According to r2SCAN, ErAs on a c-BN(001) substrate has an interfacial energy of 3.93 J/m². According to r2SCAN+rVV10, the I-42m Zr₃GeO₈(101)/P-6m2 WC(11-20) interface (remark: an idealized interface; this method failed its lab check) has a frozen-ion A/C of the interface of -1.1 m²/F and an extra SiO₂-equivalent thickness with electronic screening only of -0.4 Å.